Formula & Symmetry & Theory & Maximum thickness-extensional electromechanical coupling k_t² [%] & d33,max [pC/N] & e33,max [C/m²] & Maximum e31,f [C/m²] & g33,max [mV m/N] & Highest thin-film figure of merit for energy harvesting (e31,f²/ε) [GPa] \\
\hline
WScMgLiN₄ & Pc & r2SCAN meta-GGA & 27.1 & 29.8 & 2.72 & 1.69 & 131.8 & 22.9 \\
rhombohedral AlBiO₃ & - & r2SCAN meta-GGA & 35.6 & 70.5 & 5.97 & 6.44 & 85.1 & 45.5 \\